Computed values

## WCo₂Al [Fm-3m, no. 225]
DFT (PBE) results
net magnetic moment: 0.52 μB per atom